Computed values

crystal; symmetry; case; functional; E_f(V_O) at E_F = E_VBM + E_g/2 in the O-poor limit [eV]
CaLaAlO4; No. 107; O-site vacancy (VO); the study of a defect (r2SCAN, against HSE06's band edges); -1.34
MgGeO3 ilmenite; -; O-site vacancy (VO); the study of a defect (r2SCAN, against HSE06's band edges); 2.11
La5Nd3O12; I213; O vacancy; the study of a defect (r2SCAN, against HSE06's band edges); -1.45
Ba2Sr2HfZr3O12; No. 7; O-site vacancy (VO); the study of a defect (r2SCAN, against HSE06's band edges); -2.01
2H-CuScO2; P63/mmc; O vacancy; the study of a defect (r2SCAN, against HSE06's band edges); 4.07
cubic BaZrO3; Pm-3m; O vacancy; the study of a defect (r2SCAN, against HSE06's band edges); -1.95
BaSrZr2O6; Pmc21; O vacancy; the study of a defect (r2SCAN, against HSE06's band edges); -2.18
LaTaO4; No. 4; O-site vacancy (VO); the study of a defect (r2SCAN, against HSE06's band edges); -1.59
Li2O; No. 225; O-site vacancy (VO); the study of a defect (r2SCAN, against HSE06's band edges); 0.88
Y2Zr5O13; No. 1; O-site vacancy (VO); the study of a defect (r2SCAN, against HSE06's band edges); -3.51
ThTi2O6; No. 12; O-site vacancy (VO); the study of a defect (r2SCAN, against HSE06's band edges); -1.17
LaAlO3; No. 74; O-site vacancy (VO); the study of a defect (r2SCAN, against HSE06's band edges); -1.20